| Formula | Space group | Case | Theory | Remark | Calculated VBM–CBM gap [eV] | observed |
|---|---|---|---|---|---|---|
| magnesium germanium phosphide | I-42d, tetragonal | - | an optimally tuned hybrid with spin-orbit coupling | - | 2.21 | MgGeP2 (sphalerite, F-43m): band gap = 2.0 eV |
| Ag2HgSiSe4 | I-42m, tetragonal | start: HSE06 | GW (G0W0@HSE06) | - | 1.21 | - |
| Zn4MnTe4S | I-4 | - | r2SCAN+rVV10 | - | 1.98 | - |
| Pt15HfSe16 | Fmm2 | - | HSE06 | - | 0.00 | - |
| Zr7GeO8Se8 | R3, rhombohedral | - | r2SCANh | - | 1.50 | - |
| Ba4Cu2Sc2O9 | Pmmm, orthorhombic | - | TASK | - | 0.00 | - |
| Cs2BH4 | P2_1/m, monoclinic | - | HSE06 | - | 0.00 | - |
| Ca16MnSi7O32 | P1, triclinic | - | r2SCAN | - | 1.13 | - |
| Y2(CN2)3 | C2/m | - | HSE06 | - | 3.56 | - |
| Cs2Ag2TiTe4 | C222 | - | r2SCAN+rVV10 | - | 1.16 | - |
| Li2Cd2O3 | R-3m, rhombohedral | - | HSE06 | - | 2.45 | - |
| GaAlN2 | Pmc2_1, orthorhombic | - | HSE06 | - | 4.38 | - |
| SmTh3N4 | Pm-3m, cubic | - | r2SCAN | 4f levels left out | 0.00 | - |
| K2CaPbO4 | P2/c, monoclinic | - | r2SCAN+rVV10 | - | 2.01 | - |
| Ba2YO4 | I4/mmm | - | r2SCAN | - | 0.00 | - |
| VBr3 | R-3 | - | r2SCAN+rVV10 | - | 0.75 | - |